r2SCAN+rVV10 run on hydroxylated (101) face of α-cristobalite SiO₂ with 4.9 OH nm⁻² present as single silanols, band of the skeletal bend at CH bonded to two C and Ru (mixed with the antisymmetric Ru-C stretch of CH bonded to two C and Ru; the lower in wavenumber of 2 such; 2 modes per cell) at the reacting site after the step O-H* + RuCp2 → O-Ru(C5H5)* + CpH, simulation cell of 1.6 nm² (remark: not checked against measurements; the product may have lower forms) finished: infrared intensity (per cell, field normal to the surface) = 1.9 km/mol
r2SCAN+rVV10 run on Si(100)-(2×1):H with one H bonded to each Si of every dimer, band of the Si-H stretch of SiH bonded to three Si (2 modes per cell) at the reacting site before the step Si-H* + MoO2Cl2 → Si-MoO2Cl* + HCl, simulation cell of 1.2 nm² (remark: not checked against measurements; this method's intensities are noisy on Si and Ge, and weak ones by twofold or more) finished: infrared intensity (per cell, field normal to the surface) = 37 km/mol